Computed values

[GGA-PBE] LaN (space group Cmcm): formation energy per atom = -1.2 eV/atom; vs measured: LaN (Fm-3m): formation enthalpy = -72 kcal/mol (298 K)
[HSE06] InScLi2Br6 (space group Cmc2_1): calculated band gap = 2.3 eV